compound; symmetry; system; theory; remark; result
diamond cubic Si; Fd-3m; Pt on Si's site next to Te on Si's site, net spin 0 μB at charge +2 and 1 μB at charge +1; DD-r2SCAN; such values missed their lab check; emission width at 0 K (electron capture at charge +2) 0.11 eV
gas-phase reaction BMe2(CF3) → BMe2 + CF3; -; -; a collision-limit estimate on r2SCAN-D4//PBE0-D3(BJ); not checked against measurements; "log10 of an upper bound on the high-pressure rate constant in s⁻¹ (200 °C) -25.4; log10 of an upper bound on the high-pressure rate constant in s⁻¹ (300 °C) -17.6; log10 of an upper bound on the high-pressure rate constant in s⁻¹ (400 °C) -12.1"
chlorine substituting for oxygen in amorphous indium gallium zinc oxide (In:Ga:Zn = 10:1:1); -; -; HSE; "a learned potential made the glass; not checked against measurements; the sites that gave a value needn't be typical; some of the neutral vacancies are shallow in r2SCAN, and may ionise in a larger cell"; standard deviation over sites of the Fermi level, counted upwards from the conduction band minimum, at which the ion takes two electrons and parts into a neutral O vacancy and a distant ion (charge +1) 0.68 eV
Ir(111), with a quarter layer of O in fcc hollows (2×2); -; N atom (bonded to 3 C and Al) of intact adsorbed AlH3(NMe3), coverage 0.98 per nm²; r2SCAN on r2SCAN+rVV10 geometries; at best metastable, as a reacted form is lower; "Bader charge of N (ground state) -1.28 e; Bader charge of N (with the core hole, counting its charge) -1.23 e; adsorbate's gain of Bader electrons with the core hole (which overstates the charge transfer) 0.28"
an O vacancy with added 2 F near the interface of SiO2 on 4H-SiC(11-20); -; 0.6 Å into the amorphous SiO2 from interface 1; HISS; "one site in one model; not checked against measurements"; "passivation reaction energy (negative if exothermic) exchanging atoms with F2 molecules (Fermi level at mid-gap of 4H-SiC) -7.94 eV; passivation reaction energy (negative if exothermic) from 2 HF, releasing H2 (Fermi level at mid-gap of 4H-SiC) -1.86 eV"
hydroxylated α-cristobalite SiO₂(101) (single silanols, 4.9 OH/nm²); -; "band of the Hf-Cl stretch of Cl bonded to Hf (mixed with the torsion of OH bonded to Si; one mode per cell) at the reacting site after the step O-HfCl3* + O → O-HfOCl2* + Cl (earlier: HfCl4 binds at O-H and loses Cl as HCl), 1.6 nm² supercell"; rev-vdW-DF2; "not checked against measurements; the product may have lower forms; less sure, as it couples to atoms that were held"; infrared intensity (per cell, field normal to the surface) 1.5 km/mol
In-Zn-O in the amorphous phase (In:Zn at. ratio 1:2); -; "Zn atom (neighbours O at 1.89, 1.96, 1.99 and 2.00 Å; nearest metal Zn at 2.92 Å; 2.22 Å from the defect) at an O vacancy (charge +2; the missing O was bonded to 2 In and 2 Zn; nearest metals Zn at 2.2 Å, In at 2.5 Å, In at 2.6 Å, Zn at 2.7 Å and Zn at 3.1 Å)"; HSE06 ΔSCF on r2SCAN geometries; "not checked against measurements; a learned potential made the glass; without the cell's charged background, about 0.2 eV higher per unit of positive charge"; core-level Zn 2p binding-energy shift (relative to its element's mean in the defect-free film) 0.13 eV
gaseous SiH2(iPr); -; name: dihydrido(isopropyl)silicon; binary-encounter-Bethe (BEB) theory on G0W0 levels//ωB97X-D3(BJ); not checked against measurements; "total electron-impact ionization cross section at 10 eV 0.288 Å²; total electron-impact ionization cross section at 12 eV 0.741 Å²; total electron-impact ionization cross section at 15 eV 2.25 Å²; total electron-impact ionization cross section at 20 eV 5.47 Å²; total electron-impact ionization cross section at 30 eV 9.91 Å²; total electron-impact ionization cross section at 50 eV 13.0 Å²"
monoclinic HfO₂; P2₁/c, no. 14; Ba–S complex (Ba(Hf)–S(O)), O site (3 × Hf, 2.04–2.14 Å), q = -2; r²SCAN; such values missed their lab check; "initial-state O 1s binding-energy shift from the perfect crystal (mean over 2 atoms 2.4 Å from the defect's centre, the lower in value of 2 sorts there) -0.85 eV; initial-state O 1s binding-energy shift from the perfect crystal (one atom 2.4 Å from the defect's centre, the higher in value of 2 sorts there) -0.78 eV; initial-state O 1s binding-energy shift from the perfect crystal (one atom 2.9 Å from the defect's centre, the lower in value of 2 sorts there) -1.03 eV; initial-state O 1s binding-energy shift from the perfect crystal (one atom 2.9 Å from the defect's centre, the higher in value of 2 sorts there) -0.48 eV; initial-state O 1s binding-energy shift from the perfect crystal (one atom 3.5 Å from the defect's centre, the lower in value of 2 sorts there) -0.57 eV; initial-state O 1s binding-energy shift from the perfect crystal (one atom 3.5 Å from the defect's centre, the higher in value of 2 sorts there) -0.50 eV"
F on N's site in a stack of amorphous HfO2 and amorphous SiO2 between TiN(001) electrodes with 1.7 more O per nm²; -; in the electrode's outer plane at interface 1 (with the amorphous HfO2), at a site bonded to 5 Ti, 8.6×10¹³ per cm²; HSE; "one site in one model; not checked against measurements"; formation energy at the electrode's Fermi level (against F2 molecules and N2 molecules) -1.80 eV
Rh; Fm-3m; Mn-O pair (Mn on Rh's site and interstitial O), 108-site supercell; r²SCAN; not checked against measurements; binding energy (of the most stable configuration found, positive if they attract) 0.611 eV
dissociation of adsorbed SiH₂I₂ into SiH₂I* and I* on Si-terminated CoSi₂(111) bearing 3.6 CO per nm²; -; 1.12 nm² surface supercell; harmonic transition-state theory on optB88-vdW//rev-vdW-DF2; the same calculation in rev-vdW-DF2 missed its lab check on clean surfaces' barriers; "log10 of the forward rate constant in s⁻¹ (200 °C) 7.3; log10 of the forward rate constant in s⁻¹ (300 °C) 8.1; log10 of the forward rate constant in s⁻¹ (400 °C) 8.7; log10 of the backward rate constant in s⁻¹ (300 °C, per site at unit coverages) 3.8"
reaction AlH3(N(CH3)3)* → AlH3* + N(CH3)3* on Al/Ni-terminated NiAl(110) precovered with 0.6 iPr-amd per nm²; -; 1.64 nm² cell, iPr-amd: N,N'-diisopropylacetamidinate; harmonic transition-state theory on RPBE//rev-vdW-DF2; "only an estimate, as no saddle converged; may be too fast, as any rise to the separated fragments isn't counted"; "log10 of the forward rate constant in s⁻¹ (200 °C) 5.8; log10 of the forward rate constant in s⁻¹ (300 °C) 7.1; log10 of the forward rate constant in s⁻¹ (400 °C) 7.9; log10 of the reaction probability per collision from the gas (300 °C, if the layer doesn't block it) -2.3"
β-Si₃N₄; -; C–vacancy complex (C(N)–V(N)), on N bonded to 3 Si at 1.74 Å on average and N bonded to 3 Si at 1.74 Å on average, magnetization 0 μB per cell at charge -2 and 1 μB per cell at charge -3; HSE; the pair isn't bound at some charges; "mass-weighted displacement ΔQ between the charge states (-2/-3) 1.43 amu^½ Å; largest displacement of an atom between the charge states (-2/-3) 0.16 Å"
In-Zn-O in the amorphous phase (In:Zn at. ratio 2:1); -; "O atom (bonded to 2 In and 2 Zn; 3.52 Å from the defect) at an O vacancy (charge 0; the missing O was bonded to 2 In and 1 Zn; nearest metals In at 1.5 Å, In at 1.9 Å, Zn at 2.1 Å, Zn at 3.6 Å and In at 3.6 Å)"; HSE06 on r2SCAN geometries; "such values missed their lab check; a learned potential made the glass; includes a lasting rearrangement of the glass"; quadrupole coupling C_Q of ¹⁷O 3.73 MHz
an extra H atom in amorphous Ta50Si20N30; -; in one cell, at the most stable site, with nearby atoms Ta 1.91, Ta 1.97, Ta 2.00, Ta 2.05 Å away, without zero-point energy; PBEsol on rescaled r2SCAN geometries; "not checked against measurements; a learned potential made the glass"; solution energy at the most stable site (per atom, from H2 gas) -0.32 eV
wurtzite AlN; P63mc; Zn on Al's site next to Zr on Al's site, charge -1, spin 1/2, about Cs symmetry, nucleus: Al with 4 N at 1.82 to 1.90 Å, 3.14 Å from the atom with the most spin, mean of 2 alike; HSE; -; "quadrupole coupling eQVzz/h of ²⁷Al 3.69 MHz; field-gradient asymmetry η 0.55; net spin on the atom (in its Voronoi cell) 0.007 electrons; net p spin on the atom (in its PAW sphere) 0.001 electrons"
the gas-phase addition CrO2Cl2 + NH3 → Cr(NH2O)(OH)Cl2; -; -; transition-state theory with Eckart tunneling on PW6B95-D3(BJ)//ωB97X-D3(BJ); "not checked against measurements; spin-contaminated; part of the path wasn't followed, so the barrier may be higher; one step's saddle wasn't found in DFT; needs a change of spin, so may be far slower; may be far slower at low pressure"; "log10 of the rate constant in cm³ molecule⁻¹ s⁻¹ (100 °C, singlet path, high-pressure limit) -23.9; log10 of the rate constant in cm³ molecule⁻¹ s⁻¹ (200 °C, singlet path, high-pressure limit) -21.6; log10 of the rate constant in cm³ molecule⁻¹ s⁻¹ (300 °C, singlet path, high-pressure limit) -20.1; log10 of the rate constant in cm³ molecule⁻¹ s⁻¹ (400 °C, singlet path, high-pressure limit) -18.9"
O vacancy near the interface of a HfO₂ and SiO₂ bilayer on Si(001), HfO₂ outermost; -; d = 4.6 Å on the amorphous HfO₂ side of interface 3 (second SiO₂/HfO₂ interface), coordinated by 3 Hf; r²SCAN; "one site in one model; includes a wider rearrangement of the stack; not converged with the cell's size; a lower structure may be missing; the same calculation in HSE06 missed its lab check"; transition level above valence band of Si (+2/0) 0.52 eV
In-Ga-Zn oxide (amorphous, 5:1:6 metal atomic ratio); -; "O atom (bonded to 3 In and 1 Zn; 3.95 Å from the defect) at an O vacancy holding two H (charge +2; as one H on metal and a hydroxyl; the missing O was bonded to 4 Zn; nearest metals Zn at 1.9 Å, Zn at 1.9 Å, Zn at 2.0 Å, Zn at 2.0 Å and Ga at 3.6 Å)"; r²SCAN; "not checked against measurements; a learned potential made the glass; without the cell's charged background, about 0.2 eV higher per unit of positive charge; with the core hole its sign may differ"; "initial-state O 1s binding-energy shift (relative to its element's mean in the defect-free film) -0.32 eV; initial-state O 1s binding-energy shift (relative to the same atom without the defect) 0.05 eV"
amorphous form of Ga₂O₃; -; O atom (bonded to 3 Ga at 1.87 to 1.95 Å), defect-free, melt-quenched sample 5; r2SCAN with semicore states; "such values missed their lab check; a learned potential made the glass"; quadrupole coupling C_Q of ¹⁷O 5.58 MHz
ordered Hf₀.₅Zr₀.₅O₂; Pc, no. 7; Al–Ga complex (Al(Zr)–Ga(Hf)), polar orthorhombic phase, Hf and Zr in alternate (001) planes, charge -2, atom: O with 1 Al at 1.87 Å, 1 Ga at 1.91 Å and 1 Zr at 2.20 Å, 1.9 Å from the defect; HSE06 ΔSCF on r2SCAN geometries; such values missed their lab check; "core-level O 1s binding-energy shift (relative to the same site in the perfect crystal) -0.32 eV; core-level O 1s binding-energy shift (relative to the mean over O's sites in the perfect crystal) -0.56 eV"
In-Ga-Zn oxide (amorphous, 2:3:1 metal atomic ratio); -; O atom (bonded to 1 In, 1 Ga and 1 Zn at 1.94 to 2.14 Å), defect-free, melt-quenched sample 4; LAK on r2SCAN geometries; "such values missed their lab check; a learned potential made the glass"; quadrupole coupling C_Q of ¹⁷O 4.23 MHz
tetragonal rutile SnO₂; -; Os-for-Sn substitution, N↑ − N↓ equivalent to 1 μB at q = +3 and 0 μB at q = +2; HISS; -; "mass-weighted displacement ΔQ between the charge states (+3/+2) 2.20 amu^½ Å; largest displacement of an atom between the charge states (+3/+2) 0.09 Å"
clean GaN(101̄0) surface with an adsorbed Nb_3 cluster; -; no reaction with the surface; GGA-PBEsol; "the same calculation in r2SCAN+rVV10 missed its lab check; the flat form isn't level"; energy of the heaped or upright form less the flat-lying form 1.35 eV
α-Al₂O₃; R3̄c, no. 167; Zn–Zr complex (Zn(Al)–Zr(Al)), charge +1, spin 1/2, about C1 symmetry, nucleus: Zr with 6 O at 1.96 to 2.19 Å, part of the defect, 4.28 Å from the atom with the most spin; HSE; "the isotropic part is numerically unsure by about 3 MHz; the isotropic part lacks core polarization"; "principal ⁹¹Zr hyperfine value (smallest in size) 0.39 MHz; principal ⁹¹Zr hyperfine value (middle in size) -0.46 MHz; principal ⁹¹Zr hyperfine value (largest in size) 0.52 MHz"
In-Ga-Zn oxide (amorphous, 3:1:1 metal atomic ratio); -; "In atom (bonded to 6 O; 3.47 Å from the defect) at interstitial H (charge -1; as a hydroxyl; nearest metals Zn at 2.5 Å, In at 2.6 Å, In at 2.6 Å, Ga at 2.6 Å and In at 2.9 Å)"; r²SCAN; "not checked against measurements; a learned potential made the glass; metals trap two of the electrons, and in HSE06 such forms are almost never as stable as charge +1; includes a lasting rearrangement of the glass; without the cell's charged background, about 0.2 eV higher per unit of positive charge; with the core hole its sign may differ"; "initial-state In 1s binding-energy shift (relative to its element's mean in the defect-free film) -0.11 eV; initial-state In 1s binding-energy shift (relative to the same atom without the defect) 0.08 eV"
monoclinic ZrO₂; P2₁/c, no. 14; As-for-Zr substitution, N↑ − N↓ equivalent to 1 μB at q = -2 and 0 μB at q = -3; HSE06 + one-dimensional multiphonon theory; "one charge is never the lowest (negative U); the same atoms are lower as another defect; such values missed their lab check badly, and real capture can be far faster"; "direct multiphonon capture cross-section at 300 K (electron capture at charge -2) 2.9e-19 cm²; direct multiphonon capture cross-section at 150 K (electron capture at charge -2) 3.8e-21 cm²; direct multiphonon capture cross-section at 450 K (electron capture at charge -2) 2.3e-18 cm²; direct multiphonon capture coefficient at 300 K (electron capture at charge -2) 2e-12 cm³/s; activation energy of the capture cross-section near 300 K (electron capture at charge -2) 0.14 eV"
4H-SiC; P6₃mc, no. 186; Tc-for-Si substitution, 4H polytype, charge +1, spin 1, on the quasi-cubic site of Si, about C3v symmetry, nucleus: C with 4 Si at 1.89 to 1.92 Å, 3.08 Å from the atom with the most spin; r2SCAN on HSE06 geometries; in a test radical the isotropic part was over 25% off the all-electron value; "isotropic ¹³C hyperfine coupling a -1.38 MHz; axial ¹³C hyperfine coupling b (A∥ = a + 2b) 0.59 MHz"
pristine Co(0001); -; Cl atom (bonded to Mo) of intact adsorbed MoOCl4, adsorbed at a surface density of 1.19 × 10¹⁴ per cm²; r2SCAN on r2SCAN+rVV10 geometries; "at best metastable, as a reacted form is lower; a charge-transfer final state, so the main line may lie higher"; "Bader charge of Cl (with the core hole, counting its charge) 0.02 e; adsorbate's gain of Bader electrons with the core hole (which overstates the charge transfer) 0.93"
pristine Al(111); -; ordered monolayer of the alkyne C14H26 (R-C≡CH → RCC* + ½ H2, R = dodecyl), Γ = 4.84 molecules nm⁻², 1/cell; rev-vdW-DF2; -; "number of gauche bonds in the tails 0 per cell; mean number of bonds to the surface 2 per molecule; mean bond length from the molecule's C to the surface's Al 2.17 Å"
HfSiO4; I41/amd; Y on Hf's site next to interstitial H, charge 0; r²SCAN; "such values missed their lab check; the frozen core may make Si's shifts 10 to 20% too large"; "initial-state Si 2p binding-energy shift from the perfect crystal (one atom 2.9 Å from the defect's centre) 0.51 eV; initial-state Si 2p binding-energy shift from the perfect crystal (one atom 3.6 Å from the defect's centre) 0.17 eV"